Calculated properties

## hexagonal nickel phosphide (Ni₂P) (space group P6̄2m, No. 189), dilute Al dopant
DFT (r2SCAN) results
remark: it replaces P
enthalpy of solution at saturation: 0.34 eV
change in volume on solute incorporation: 2.1 Å³ per solute atom